Computed values

B2GP-PLYP-D3(BJ)//ωB97X-D3(BJ) gives the gas-phase dissociative ionization e⁻ + ZnEtBr → ZnBr + C2H5⁺ + 2 e⁻ (remark: not checked against measurements) a thermodynamic threshold energy at 0 K of 10.92 eV.

ωB97M-V//ωB97X-D3(BJ) gives the dissociative (e,2e) ionization of gas-phase TiCl$_{2}$(NH$_{2}$) to NH$_{2}$⁺ and neutral TiCl$_{2}$ (remark: not checked against measurements) a thermodynamic threshold energy at 0 K of 14.90 eV.

CCSD(T)//ωB97X-D3(BJ) gives the gas-phase ion-pair formation e⁻ + BMe3 → BMe2⁺ + CH3⁻ + e⁻ (remark: not checked against measurements) a thermodynamic threshold energy at 0 K of 10.42 eV.

B2GP-PLYP-D3(BJ)//ωB97X-D3(BJ) gives the gas-phase dissociative ionization e⁻ + Ir(MeCp)(chd) → Ir(MeCp) + chd⁺ + 2 e⁻ (chd: 1,3-cyclohexadiene) (remark: not checked against measurements) a thermodynamic threshold energy at 0 K of 13.26 eV.

r2SCAN-D4//ωB97X-D3(BJ) predicts that the gas-phase dissociative ionization e⁻ + AlBr3(py) → AlBr2(py)⁺ + Br + 2 e⁻ (py: pyridine) (remark: not checked against measurements) has a thermodynamic threshold energy at 0 K of 10.07 eV.

r2SCAN-D4//ωB97X-D3(BJ) predicts that the gas-phase dissociative electron attachment e⁻ + Mo(MeCp)(CO) → Mo(CO) + MeCp⁻ (remark: not checked against measurements; a ground state's spin is unsure) has a thermodynamic threshold energy at 0 K of 2.28 eV.

r2SCAN-D4//ωB97X-D3(BJ) predicts that the gas-phase dissociative ionization e⁻ + F2 → F⁺ + F + 2 e⁻ (parent molecule: fluorine) has a thermodynamic threshold energy at 0 K of 19.12 eV.

r2SCAN-D4//ωB97X-D3(BJ) predicts that the gas-phase dissociative electron attachment e⁻ + Hguan → CH3CHNHC(N(CH3)2)NCH(CH3)2⁻ + CH3 (parent molecule: N,N'-diisopropyl-N'',N''-dimethylguanidine) (remark: not checked against measurements) has a thermodynamic threshold energy at 0 K of 2.99 eV.

ωB97M-V//ωB97X-D3(BJ) gives the gas-phase dissociative electron attachment e⁻ + HfCp(OMe) → HfCp + OCH3⁻ (remark: not checked against measurements; spin-contaminated) a thermodynamic threshold energy at 0 K of 3.80 eV.

r2SCAN-D4//ωB97X-D3(BJ) predicts that the gas-phase reaction e + GaCl$_{3}$(C$_{2}$H$_{4}$) → GaCl$_{2}$(C$_{2}$H$_{4}$) + Cl⁺ + 2e (remark: not checked against measurements) has a thermodynamic threshold energy at 0 K of 17.00 eV.

ωB97M-V//ωB97X-D3(BJ) predicts that the gas-phase dissociative ionization e⁻ + HfF4(CO) → HfF3(CO) + F⁺ + 2 e⁻ (remark: not checked against measurements) has a thermodynamic threshold energy at 0 K of 24.06 eV.

r2SCAN-D4//ωB97X-D3(BJ) predicts that the gas-phase dissociative ionization e⁻ + GaMe2(OEt) → GaMe2 + OEt⁺ (rearranged) + 2 e⁻ (remark: not checked against measurements) has a thermodynamic threshold energy at 0 K of 10.27 eV.

PBE0-D3(BJ)//ωB97X-D3(BJ) gives the gas-phase dissociative ionization e⁻ + ZrCl2(OMe) → ZrCl2 + OCH3⁺ (rearranged) + 2 e⁻ (remark: not checked against measurements) a thermodynamic threshold energy at 0 K of 12.44 eV.

B2GP-PLYP-D3(BJ)//ωB97X-D3(BJ) gives the gas-phase dissociative electron attachment e⁻ + Mg(OMe) → Mg + OCH3⁻ (remark: not checked against measurements) a thermodynamic threshold energy at 0 K of 1.05 eV.

PBE0-D3(BJ)//ωB97X-D3(BJ) gives the gas-phase dissociative electron attachment e⁻ + BH2(NEt2) → BH(NEt2) + H⁻ (remark: not checked against measurements) a thermodynamic threshold energy at 0 K of 3.75 eV.

PBE0-D3(BJ)//ωB97X-D3(BJ) gives the gas-phase ion-pair formation e⁻ + SiCl3(OSiH3) → SiCl3⁻ + SiH3O⁺ (rearranged) + e⁻ (remark: not checked against measurements) a thermodynamic threshold energy at 0 K of 8.99 eV.

B2GP-PLYP-D3(BJ)//ωB97X-D3(BJ) predicts that the gas-phase dissociative ionization e⁻ + Hf(tBu)Cl3 → Hf(tBu)Cl2 + Cl⁺ + 2 e⁻ (remark: not checked against measurements) has a thermodynamic threshold energy at 0 K of 18.36 eV.

r2SCAN-D4//ωB97X-D3(BJ) predicts that the gas-phase dissociative electron attachment e⁻ + IrF(CO) → IrF⁻ + CO (remark: not checked against measurements) has a thermodynamic threshold energy at 0 K of 1.37 eV.

PBE0-D3(BJ)//ωB97X-D3(BJ) gives the gas-phase dissociative electron attachment e⁻ + tBu-amd → (CH3)3CNCNC(CH3)3⁻ (as loosely held pieces) + CH3 (parent molecule: the neutral radical of the N,N'-di-tert-butylacetamidinato ligand) (remark: not checked against measurements) a thermodynamic threshold energy at 0 K of 0.96 eV.

r2SCAN-D4//ωB97X-D3(BJ) gives the fragmentation of an isolated Fe(C$_{2}$H$_{4}$)(CO)$_{4}$ molecule into Fe(CO)$_{4}$⁻ and C$_{2}$H$_{4}$ upon electron attachment (remark: not checked against measurements; the double hybrid and the other functionals disagree) a thermodynamic threshold energy at 0 K of -1.20 eV.

B2GP-PLYP-D3(BJ)//ωB97X-D3(BJ) predicts that the gas-phase dissociative electron attachment e⁻ + InCpCl2 → InCl2⁻ + Cp (remark: not checked against measurements) has a thermodynamic threshold energy at 0 K of -1.03 eV.

CCSD(T)//ωB97X-D3(BJ) predicts that the gas-phase dissociative ionization e⁻ + Hf(vinyl)Cl3 → Hf(vinyl)Cl2⁺ + Cl + 2 e⁻ (remark: not checked against measurements) has a thermodynamic threshold energy at 0 K of 12.19 eV.

CCSD(T)//ωB97X-D3(BJ) predicts that the gas-phase electron–IrF$_{2}$Cl$_{2}$ collision process yielding the IrF$_{2}$Cl⁺ fragment ion, a neutral Cl atom and 2 free electrons (remark: not checked against measurements; a ground state's spin is unsure) has a thermodynamic threshold energy at 0 K of 12.92 eV.

ωB97M-V//ωB97X-D3(BJ) gives the gas-phase reaction e + SbF$_{2}$Br → SbF$_{2}$ + Br⁺ + 2e (remark: not checked against measurements) a thermodynamic threshold energy at 0 K of 14.64 eV.